Simulation summary

## PbFCl-type ZrOS
HSE results
theoretical band-gap energy: 1.67 eV

## LiTiNO (P-6m2), on the lattice of LiHfNO
SCAN results
theoretical band-gap energy: 0.73 eV

## Ba2HfPtO6 (Fm-3m)
MS0 results
theoretical band-gap energy: 2.10 eV

## Mo4WNb (Cmmm)
HSE results
theoretical band-gap energy: 0.00 eV

## FeB2 (Pmmn), on the lattice of RuB2
HSE results
theoretical band-gap energy: 0.00 eV

## TiZrZn2 (P4/mmm)
PBEsol+SOC results
theoretical band-gap energy: 0.00 eV

## CuAu-type InCuS2
HSE results
theoretical band-gap energy: 1.25 eV
measured: InCuS2 (I-42d): band gap 1.53 eV (bulk)

## La4O4TeS (Cmmm)
SCAN0 results
theoretical band-gap energy: 4.25 eV

## Ti2CSi MAX phase, +1% biaxial strain in the (0001) plane
GGA-PBEsol results
theoretical band-gap energy: 0.00 eV

## ordered Si0.4375Ge0.5625 (P3m1), +1.6% uniaxial strain along [0001]
GW (G0W0@r2SCAN) results
theoretical band-gap energy: 0.67 eV

## ordered Cd0.75Hg0.25S0.75Se0.25 (P3m1)
HSE results
theoretical band-gap energy: 1.29 eV

## AlCaSr2 (P4/mmm)
HSE results
theoretical band-gap energy: 0.00 eV

## TlCsTe (P3m1)
r²SCAN results
theoretical band-gap energy: 1.87 eV

## BiSeBr (P21/m)
HSE06+D3 results
theoretical band-gap energy: 1.93 eV
measured: BiSeBr (Pnma): optical gap 1.5 eV (light polarised E parallel to c)

## ErRbTe2 (R-3m), on the lattice of KErTe2
HISS results
remark: doubtful
theoretical band-gap energy: 2.26 eV

## Pd2CuAl (P4/mmm)
r2SCAN+rVV10 results
theoretical band-gap energy: 0.00 eV